At the perturbation theory (r²SCAN) level, MgGeAs2 (I-42d) shows an electronic permittivity, as AMSET was given it of 9.9.

At the perturbation theory (r²SCAN) level, skutterudite Ir2Sn3S3 shows an electronic permittivity, as AMSET was given it of 12.9.

At the perturbation theory (r²SCAN) level, orthorhombic Pb3CaTe4 (Cmmm) shows an electronic permittivity, as AMSET was given it of 15.4.

According to perturbation theory (r²SCAN), monoclinic BiSb3S6 (P21/m) has an electronic permittivity, as AMSET was given it of 11.6.